First-principles data

Calculations on GaS (gallium(II) sulfide) [No. 166] (+1.5% [112̄0]/[0001] shear strain) with rVV10 yield an energy relative to the unstrained cell of 0.152 meV/atom and a shear stress of 0.144 GPa.
Calculations on Sb₄AlNAs₄ [No. 82] (+0.5% strain applied along the [110] axis) with DFT (PBEsol) yield a volume of 23.7 Å³ per atom.